Calculated properties

| crystal | space group | functional | remark | directionally averaged hole effective mass (harmonic mean) [m_e] |
|---|---|---|---|---|
| LiYBr$_{4}$ | No. 10 | r2SCAN+D3(BJ) | doubtful | 1.193 |